First-principles data

| formula | space group | system | method | remark | result |
|---|---|---|---|---|---|
| CuAgGeSe3 | Cc | (001) surface, top layer 2 Se, then Se | r²SCAN | - | work function φ 6.08 eV |
| Ba2YCu4O8 | Cmmm | (010) surface, ending in Cu over 2 O | r²SCAN | - | work function φ 5.72 eV |
| gamma-InSe | R3m | point defect N_Se, Wyckoff position 3a (0, 0, 0.28) | HSE | - | ZPL of the conduction-band-to-defect transition (initial charge state 0) 0.82 eV; structural relaxation energy after a defect of charge 0 captures an electron 0.18 eV; average phonon energy for electron capture in charge state 0 22 meV; lower-bound estimate of the Huang–Rhys parameter S for electron trapping in charge state 0 8.4; classical barrier for nonradiative electron capture in the 0 charge state 0.56 eV; emission maximum assuming radiative electron capture by a center of charge 0 0.64 eV |
| SrGeO3 | P-1 | (001) surface, ending in 2 Sr over half a plane of O and O, from the bulk band edges | HSE | - | electron affinity (EA) 0.44 eV |
| In3Mg5 | Fmmm | (111) surface, top layer In, then Mg and, on the other side, top layer Mg, then In, Mg and In | r²SCAN | - | average surface energy 0.69 J m⁻²; half the trace of the mean surface stress tensor (tensile positive) 1.0 N/m |
| PbNi2Ho2 | Cmmm | (010) surface, top layer Ho, then Ni | r²SCAN | - | work function φ 2.97 eV |
| AlKTe2 | I4/mcm | (100) surface, top layer Te, then KAl | r2SCAN+rVV10 | - | surface energy per unit area 0.31 J m⁻² |
| HfZrO4 | Pc | Al on Zr's site next to Y on Zr's site, an ordered alloy | HSE | the host may rearrange around Al_Zr–Y_Zr(+1) | total magnetic moment in charge state +1 1 μ_B |
| TiBi2O5 | Cmc21 | (100) surface, top layer O, then Bi, O and TiO | r²SCAN | - | surface energy per unit area 0.76 J m⁻² |
| AlYBa2Se5 | P-1 | point defect Si_Al | r2SCAN+rVV10 with HSE06 band edges | - | number of unpaired electrons in the +1 charge state 0.00; number of unpaired electrons in the 0 charge state 1; number of unpaired electrons in the -1 charge state 0.00 |
| cubic Laves phase Co2Ta | - | (110) surface, top layer half a plane of Co, then TaCo | r²SCAN | - | out-of-plane displacement of outer cobalt atoms (positive away from the slab centre) -0.14 Å |
| Sr2GeO4 | Fddd | point defect Vac_Sr, under the most favorable growth conditions for the defect | r2SCAN with HSE06 band edges | - | formation energy at the VBM for charge state 0 4.21 eV; formation energy at the VBM for charge state -1 4.63 eV; formation energy at the VBM for charge state -2 6.90 eV |
| TiMnSr2O6 | Fm-3m | (110) surface, top layer half a plane of O, then Sr2MnTiO2 | r2SCAN+U | - | computed energy gap at the surface 1.63 eV |
| TaNaOCl4 | C2 | - | r2SCAN+rVV10 | - | monolayer electron affinity χ 4.92 eV; layer height h from lowest to highest nucleus 3.64 Å; center-to-center distance between adjacent layers in the bulk 5.94 Å; minimum interlayer atom–atom distance 3.61 Å |
| Ba3GeO | I4/mcm | (101) surface, ending in half a plane of BaGe over Ba, from the bulk band edges | HSE | - | ionization potential (IP) 2.05 eV |
| SnP2S6 | R3 | - | r2SCAN+rVV10 | - | energy per unit area required to peel a layer from the bulk 15.9 meV/Å²; energy per atom required to isolate a layer from the bulk 55 meV atom⁻¹; ionization potential of the 2D sheet 6.52 eV |
| tetragonal WCaSr2O6 | - | point defect Vac_O, atomic position 4e: 0, 0, 0.27 | r2SCAN with HSE06 band edges | further charges may be stable; The perfect crystal gains by a distortion that a defect or a carrier set off in another calculation, so it is probably unstable at 0 K, and these numbers are for the undistorted form | ZPL position for hole capture by a center of charge +1 3.50 eV; Franck–Condon shift for hole capture at charge +1 0.92 eV; mean phonon energy E_ph for capture of a hole by the +1 charge state 82 meV; lower bound on the HR factor for hole capture at charge +1 11.3; classical barrier for nonradiative hole capture in charge state +1 1.81 eV; emission maximum assuming radiative hole capture by a center of charge +1 2.58 eV |
| CaNbP2O8 | C2/m | (11-1) surface, top layer half a plane of CaO2, then O | r²SCAN | - | out-of-plane displacement of outer calcium atoms (positive away from the slab centre) -0.69 Å |
| Cu3POSe3 | Cm | self-trapped hole | r²SCAN | no self-trapped carrier was found | energy gain upon self-trapping 0.00 eV |
| BiLuO3 | Pnma | point defect F_O, position 8d, fractional coordinates 0.18, 0.56, 0.67, growth limit with the lowest E_form for this defect | r2SCAN with HSE06 band edges | further charges may be stable | formation energy at the VBM for charge state +1 -1.46 eV |
| ordered In0.75Ga0.25Sb | P-43m | (210) surface, top layer Sb, then InGa, from the bulk band edges | r2SCAN+rVV10 | - | ionization potential (IP) 4.56 eV |
| orthorhombic Mo3Al2O12 | - | point defect F_O, position 8d, fractional coordinates 0.24, 0.18, 0.49, growth limit with the lowest E_form for this defect | r2SCAN with HSE06 band edges | - | ΔH_f (E_F = E_VBM + E_g/2) 0.79 eV |
| LiBeN | P21/c | Al on Be's site, in the growth that favours it most | r2SCAN with HSE06 band edges | - | formation energy at the VBM for charge state +1 -0.92 eV; formation energy at the VBM for charge state 0 2.01 eV; formation energy at the VBM for charge state -1 5.44 eV |
| In3GaO6 | Ia-3 | O vacancy | r2SCAN with HSE06 band edges | further charges may be stable | (2+/+) charge transition level above the VBM 2.43 eV; (2+/+) charge transition level below the CBM 0.32 eV; (+/0) charge transition level above the VBM 2.55 eV; (+/0) charge transition level below the CBM 0.20 eV |
| C14H8Cl4K2O5 | C2/c | - | r2SCAN+rVV10 | - | layer height h from lowest to highest nucleus 16.07 Å; center-to-center distance between adjacent layers in the bulk 15.71 Å; minimum interlayer atom–atom distance 2.75 Å |
| AgHg2AlS4 | I-42m | Ag on Hg's site, in the growth that favours it most | r2SCAN with HSE06 band edges | - | formation energy at the VBM for charge state +3 0.94 eV; formation energy at the VBM for charge state 0 0.94 eV; formation energy at the VBM for charge state -1 1.17 eV |
| monoclinic ZrO2 | P21/c | Hf_Zr–Ta_Zr pair | HSE | - | (+/0) charge transition level above the VBM 4.57 eV; (+/0) charge transition level below the CBM 0.63 eV |
| 2H-MoS2 | P63/mmc | point defect Cl_S, under the most favorable growth conditions for the defect | r2SCAN+rVV10 with HSE06 band edges | - | formation energy at the VBM for charge state +1 0.50 eV; formation energy at the VBM for charge state 0 1.48 eV; formation energy at the VBM for charge state -1 2.96 eV |
| double perovskite NbTmBa2O6 | - | point defect Vac_Ba | r2SCAN with HSE06 band edges | further charges may be stable; 4f levels left out | (2+/0) charge transition level above the VBM 0.39 eV; (2+/0) charge transition level below the CBM 4.11 eV; (0/−) charge transition level above the VBM 0.48 eV; (0/−) charge transition level below the CBM 4.02 eV; (−/2−) charge transition level above the VBM 0.64 eV; (−/2−) charge transition level below the CBM 3.85 eV |
| BaCaO2 | Pnma | La on Ba's site | r2SCAN with HSE06 band edges | further charges may be stable | number of unpaired electrons in the +1 charge state 0.00; number of unpaired electrons in the 0 charge state 1 |
| ZrBaO3 | I4/mcm | (001) surface, top layer ZrO2, then BaO, from the bulk band edges | r²SCAN | - | electron affinity (EA) 1.96 eV |
| B1 CaSe | - | (110) surface, top layer half a plane of CaSe, then CaSe, from the bulk band edges | r2SCAN+rVV10 | - | ionization potential (IP) 5.00 eV |